Calculated properties

formula  space group  method  result
Ca3Au7Si2  P2/m  r2SCAN  DOS(E_F) (with SOC) 0.32 per eV per atom
Ta5W4Mn  P4/mmm  r2SCAN  DOS(E_F) (with SOC) 0.56 per eV per atom; atomization energy per atom with SOC 7.20 eV/atom
Mg17PtAl11  Cm  r2SCAN  DOS(E_F) (with SOC) 0.34 per eV per atom; atomization energy per atom with SOC 2.65 eV/atom
Ni6SnGe  P-6m2  r2SCAN  DOS(E_F) (with SOC) 0.52 per eV per atom
Ba4In6Bi7  Im-3m  r²SCAN+rVV10  DOS(E_F) (with SOC) 0.30 per eV per atom
PdPtZn  Cmcm  r2SCAN  DOS(E_F) (with SOC) 0.43 per eV per atom
HfPd2Zn  P4/mmm  r2SCAN  DOS(E_F) (with SOC) 0.55 per eV per atom
Hf6SnSb2  P-62m  r2SCAN  DOS(E_F) (with SOC) 0.31 per eV per atom
La2PdAu3Si4  P-4m2  r2SCAN  DOS(E_F) (with SOC) 0.41 per eV per atom
LaMgBi3  Pbcm  r²SCAN+rVV10  DOS(E_F) (with SOC) 0.49 per eV per atom
ZrSb2  I4/mcm  r2SCAN  DOS(E_F) (with SOC) 0.13 per eV per atom
La2Ir4GaGe3  P-4m2  r2SCAN  DOS(E_F) (with SOC) 0.52 per eV per atom